First-principles data

Formula & Symmetry & System & Theory & Remark & Result \\
\hline
Si–Si bond cleavage in the SiGe cluster model SiH2(OH)-Si(SiH3)(GeH3)2 by HF2⁻ in aqueous solution & - & 1 M etchant, 3 more waters treated explicitly, associative channel & PBE0-D3(BJ)/SMD//B3LYP-D4 & this method missed its lab check & Gibbs energy of the reactant complex relative to the separated reactants (25 °C) 18.1 kJ/mol; Gibbs energy of the first transition state relative to the separated reactants (Si-F forms and 2 H transfers, 25 °C) 52.5 kJ/mol; Gibbs energy of the first intermediate relative to the separated reactants (adduct, 25 °C) 35.6 kJ/mol; Gibbs energy of the second transition state relative to the separated reactants (Si-Si breaks, 25 °C) 41.9 kJ/mol; Gibbs energy of the second intermediate relative to the separated reactants (with the bond broken and a new group on the center, 25 °C) 26.1 kJ/mol; Gibbs energy of the third transition state relative to the separated reactants (H transfer, 25 °C) 38.3 kJ/mol \\
Gd,Ce-codoped polar orthorhombic (Pca2_1) ZrO2 with Gd on 6.25% and Ce on 3.12% of the cation sites and compensating vacancies on 1.56% of the O sites & - & zero stress, single Zr29Gd2CeO63 SQS cell, homogeneous polarization switching with polar and spacer layers interchanged & PBEsol & not checked against measurements & switching barrier 31.4 meV per formula unit; energy of the reversed state relative to the start, with the dopants left in place 21.2 meV per formula unit; spontaneous polarization (half the charge switched along c) 45.0 μC/cm² \\
amorphous oxide with a metal composition of In:Ga:Zn = 1:1:2 & - & O atom (bonded to 1 In and 2 Zn; 2.73 Å from the defect) at interstitial H (charge -1; as H on metal; nearest metals Ga at 1.6 Å, Zn at 2.1 Å, Ga at 2.6 Å, Zn at 2.7 Å and Ga at 3.1 Å) & r2SCAN & such values missed their lab check; a learned potential made the glass; usually not the lowest form at this charge & quadrupole coupling C_Q of ¹⁷O 5.18 MHz; field-gradient asymmetry η 0.77 \\
gas-phase reaction [InH2(NEt2)]2 → 2 InH2(NEt2) & - & - & CCSD(T)//PBE0-D3(BJ) & not checked against measurements & dissociation enthalpy at 298 K 211.1 kJ/mol \\
bond scission of adsorbed CH3CHCHC that gives CH2CHCHC* and H* on tungsten (110) & - & - & harmonic transition-state theory on RPBE//rev-vdW-DF2 & - & log10 of the forward rate constant in s⁻¹ (200 °C) 8.3; log10 of the forward rate constant in s⁻¹ (300 °C) 9.1; log10 of the forward rate constant in s⁻¹ (400 °C) 9.7; log10 of the backward rate constant in s⁻¹ (300 °C, per site at unit coverages) 3.5 \\
β-Si3N4 (0001) facet functionalized with NH2 at 6.0/nm² and NH at 6.0/nm² & - & surface N atom (bonded to H and Si, and to Zr of the adsorbate; accepting an H bond from N; 0.1 Å above the adsorbate-free surface's top heavy atom) beside the adsorbed product of the step N-H* + Zr(NMe2)4 → N-Zr(NMe2)3* + HNMe2, 0.67 nm⁻² coverage & HSE06 ΔSCF on r2SCAN+rVV10 geometries & its lab check passed, but had no case like this; the product may have lower forms & core-level N 1s binding energy (from the vacuum level of the adsorbate-free surface, calibrated to one measured line) 400.17 eV; core-level N 1s binding-energy shift (relative to the substrate's own line) -0.27 eV \\
monoclinic HfO2 & - & (F(i)–H(i)) defect complex, μ_tot(q = -1) = 1 μB, μ_tot(q = -2) = 0 μB, q = -2 in a metastable atomic configuration & r2SCAN & one charge is never the lowest (negative U); the pair isn't bound at some charges; one charge would lose its carrier to a band & mass-weighted displacement ΔQ between the charge states (-1/-2) 1.70 amu^½ Å; largest displacement of an atom between the charge states (-1/-2) 0.12 Å \\
non-crystalline In-Zn oxide of metal composition In:Zn = 1:3 & - & O atom (neighbours Zn at 1.90 Å (which has 3 O), Zn at 1.96 Å (4 O), Zn at 2.07 Å (4 O), In at 2.23 Å (6 O); 2.18 Å from the defect) at an O vacancy (charge +1; the missing O was bonded to 1 In and 3 Zn; nearest metals Zn at 1.9 Å, Zn at 2.0 Å, Zn at 2.1 Å, In at 2.2 Å and Zn at 3.1 Å) & HSE06 on r2SCAN geometries & a learned potential made the glass; it may ionize in a larger cell; this form is never the stable one in HSE06 & net s spin on the atom (in its PAW sphere) 0.005 electrons; net p spin on the atom (in its PAW sphere) 0.049 electrons \\
o-phase Hf0.5Zr0.5O2 with W(001) top and bottom electrodes & - & model's only O atom bonded to one Hf and one Zr in the orthorhombic Hf0.5Zr0.5O2 in a stack & PBEsol on r2SCAN geometries & atoms' shifts narrowly missed their lab check; one small model of the interface; the shift's zero is unsure by a few tenths of an eV & initial-state O 1s binding-energy shift (relative to the mean line 3 to 5.5 Å from the metal in the orthorhombic Hf0.5Zr0.5O2) -0.96 eV \\
cubic GaAs (gallium arsenide) & F-43m & Mg_Ga at the As core of the 30° Shockley partial dislocation, Burgers vector 1/6⟨112⟩, line along ⟨110⟩, glide plane (111), core structure: glide set, with its core atoms paired along the line, one defect per 16.0 Å of line & HSE06 on r2SCAN geometries & not checked against measurements & most stable charge state (at the core, Fermi level at mid-gap) -1 e; most stable charge state (in the bulk, Fermi level at mid-gap) -1 e \\
gas-phase dissociative ionization e⁻ + Ge(NHMe)(NEtMe) → Ge(NHMe) + NEtMe⁺ (rearranged) + 2 e⁻ & - & - & ωB97M-V//ωB97X-D3(BJ) & not checked against measurements & thermochemical threshold energy at 0 K 8.19 eV \\
non-crystalline In-Ga oxide of metal composition In:Ga = 1:2 & - & O atom (bonded to 2 In and 1 Ga; to 2 In and 2 Ga without the defect; 2.52 Å from the defect) at an O vacancy (charge +2; the missing O was bonded to 1 In and 2 Ga; nearest metals Ga at 1.7 Å, Ga at 1.9 Å, In at 2.2 Å, In at 3.2 Å and Ga at 3.5 Å) & HSE06 on r2SCAN geometries & such values missed their lab check; a learned potential made the glass & quadrupole coupling C_Q of ¹⁷O 4.12 MHz \\
gaseous MoO2Cl(OEt)⁺ & - & doublet, cation of: chloro(ethoxo)dioxomolybdenum & ωB97X-D3(BJ) & the ion is at best metastable & zero-point energy 2.026 eV \\
pristine anatase TiO2(101) & - & ordered monolayer of the carboxylic acid C12H24O2 (R-COOH → RCOO* + H*, R = undecyl, H* on a surface anion), 2-molecule cell, 3.45 molecules/nm² & optB88-vdW on rev-vdW-DF2 geometries & not checked against measurements & reaction energy per molecule (from the uncoated surface and the gas, negative if favourable) -2.56 eV \\
zinc-blende SiGe & F-43m & P migration by the interstitial mechanism, an ordered alloy, path: the lowest for long-range travel, charge -1 & PBEsol & not checked against measurements & migration barrier 0.58 eV \\
C2H4 adsorbed on Pt(111) & - & - & detailed balance with unit sticking on RPBE//rev-vdW-DF2 & the same calculation in rev-vdW-DF2 missed its lab check on binding energies & log10 of the desorption rate constant in s⁻¹ (200 °C) 10.0; log10 of the desorption rate constant in s⁻¹ (300 °C) 11.2; log10 of the desorption rate constant in s⁻¹ (400 °C) 11.9 \\
tetragonal HfSiO4 & I41/amd & Sn(Hf), charge -2, atom: Sn with 8 O at 2.31 to 2.51 Å, part of the defect & r2SCAN ΔSCF & such values missed their lab check, which had only other elements & core-level Sn 3d binding-energy shift (relative to Sn on Hf's site at charge 0) -3.42 eV; initial-state part of the Sn 3d shift (relative to Sn on Hf's site at charge 0) -3.36 eV; final-state (screening) part of the Sn 3d shift (relative to Sn on Hf's site at charge 0) -0.06 eV \\
gas-phase reaction BH(NMe2)2 → B(NMe2)2 + H & - & - & ωB97M-V//PBE0-D3(BJ) & not checked against measurements & bond dissociation enthalpy at 298 K 449.1 kJ/mol; Gibbs energy of reaction at 298 K and 1 bar 413 kJ/mol; Gibbs energy of reaction at 500 K and 1 bar 387 kJ/mol; Gibbs energy of reaction at 700 K and 1 bar 361 kJ/mol \\
H interstitial in amorphous Ga-Zn-O (Ga:Zn = 1:2) & - & E_F at the CBM, referenced to ½H2 & r2SCAN & a learned potential made the glass; not checked against measurements & standard deviation over samples of the formation energy at the most stable site (charge +1) 0.21 eV; standard deviation over samples of the formation energy at the most stable site (charge -1, counting only the hydride at -1) 0.28 eV \\
reaction Ir(MeCp)(chd)* → Ir(cyclo[CH2CHCHCHCHCH])(MeCp)* + H* on Ir(111) precovered with 1.2 (MeCp) per nm² & - & 1.61 nm² cell, chd: 1,3-cyclohexadiene & harmonic transition-state theory on RPBE//rev-vdW-DF2 & any barrier to entering the layer is left out; may be too fast, as any rise to the separated fragments isn't counted & log10 of the reaction probability per collision from the gas (300 °C, if the layer doesn't block it) -16.8 \\
cubic Nb & Im-3m & diffusion of interstitial Cu & RPBE on r2SCAN geometries & not checked against measurements & solution energy at the highest saddle (against bulk Cu) 2.89 eV \\
amorphous oxide with a metal composition of In:Ga:Zn = 1:1:4 & - & Ga atom (bonded to 4 O; 3.95 Å from the defect) at interstitial H (charge -1; as a hydroxyl; nearest metals Ga at 2.5 Å, Zn at 2.6 Å, Zn at 2.6 Å, In at 2.6 Å and Zn at 2.7 Å) & r2SCAN & such values missed their lab check; a learned potential made the glass; it may ionize in a larger cell; metals trap two of the electrons, and in HSE06 such forms are almost never as stable as charge +1 & quadrupole coupling C_Q of ⁷¹Ga -9.9 MHz; field-gradient asymmetry η 0.10 \\
rhombohedral MoS2 & - & Re(Mo) & DD-RSH-CAM & spin-orbit coupling matters here, and is left out; less sure for a partly filled d or f shell; a less sure level & transition level above valence band (+1/0) 0.98 eV; transition level below conduction band (+1/0) 0.41 eV \\
bare amorphous InGaZnO4 & - & C atom (bonded to 3 H and N; one of 2 alike) of intact adsorbed SiH3(NMe2), coverage 0.86 per nm² & r2SCAN on r2SCAN+rVV10 geometries & one small patch, and a learned potential made the glass; at best metastable, as a reacted form is lower & Bader charge of C (ground state) 0.28 e; Bader charge of C (with the core hole, counting its charge) -0.80 e; adsorbate's gain of Bader electrons with the core hole (which overstates the charge transfer) 0.19; range of the initial-state C 1s shifts over the like atoms (highest less lowest) 0.33 eV \\
amorphous HfAl2O5 & - & reaction Hf-O + H2O → Hf-OH + H-O of one molecule with one Hf-O bond, at one 2.08 Å bond picked as typical, with the attacked Hf bonded to 7 O, and the leaving O to 1 Al and 3 Hf at angles of 100°, 100° and 115° to the bond, in the product & r2SCAN+rVV10 & a learned potential made the glass; other bonds change too; the molecule falls apart with no barrier; the attacked bond doesn't fully break & Bader charge of the attacked Hf 2.60 e; Bader charge of the leaving O -1.44 e; Bader charge of the molecule's O -1.32 e; Bader charge of the transferred H 0.65 e \\
gaseous Si(NH2)4⁺ & - & doublet, cation of: tetraaminosilane & ωB97X-D3(BJ) & - & zero-point energy 2.867 eV \\
the aqueous cleavage of the Si-O bond of Si(OH)3-OSi(OH)3 (a cluster model of SiO2) by H2SO4 & - & 3 further explicit waters, etchant at 1 mol/L, its parts already together, associative path & ωB97M-V/C-PCM//B3LYP-D4 & this method missed its lab check & Gibbs energy of the reactant complex relative to the separated reactants (25 °C) 4.1 kJ/mol; Gibbs energy of the first transition state relative to the separated reactants (Si-O forms and H transfer, 25 °C) 60.5 kJ/mol; Gibbs energy of the first intermediate relative to the separated reactants (adduct, 25 °C) 55.0 kJ/mol; Gibbs energy of the second transition state relative to the separated reactants (H transfer, 25 °C) 66.1 kJ/mol; Gibbs energy of the second intermediate relative to the separated reactants (adduct, 25 °C) 51.8 kJ/mol; Gibbs energy of the product complex relative to the separated reactants (25 °C) 22.8 kJ/mol \\
CCl3 + H channel of gas-phase CHCl3 dissociation & - & - & r2SCAN-D4//ωB97X-D3(BJ) & not checked against measurements & bond dissociation energy at 0 K 3.68 eV \\
cubic InAs (indium arsenide) & F-43m & aluminum replacing indium at the intrinsic stacking fault on the (111) plane, defect charge of 0 & r2SCAN (VASP) & - & relaxation volume (far from the fault) -14.0 Å³ \\
reaction Hf(N(CH3)2)2(NH2)* + H* → Hf(N(CH3)2)(NH2)* + HN(CH3)2* on Hf/N-terminated HfN(100) & - & - & rev-vdW-DF2 & this method puts whole depositions too far uphill; the program warned about an electronic state & reaction energy (each species adsorbed separately) 0.62 eV \\
SiH2Cl2/AlN(10-10), clean surface & - & non-dissociative adsorption, θ = 1.08 nm⁻² & HSE06-D3//r2SCAN+rVV10 & not checked against measurements; at best metastable, as a reacted form is lower in r2SCAN+rVV10 & adsorption energy (negative if bound) -1.10 eV \\
Co & P63/mmc & in compression along [0001], other stresses relaxed & PBEsol & - & transverse strain (perpendicular to the load and to [2-1-10], at 0.8% compressive strain) 0.2 %; transverse strain (perpendicular to the load and to [2-1-10], at 2% compressive strain) 0.5 %; transverse strain (perpendicular to the load and to [2-1-10], at 4% compressive strain) 1.0 %; transverse strain (perpendicular to the load and to [2-1-10], at 6% compressive strain) 1.6 %; transverse strain (perpendicular to the load and to [2-1-10], at 8% compressive strain) 2.4 %; transverse strain (perpendicular to the load and to [2-1-10], at 10% compressive strain) 3.3 % \\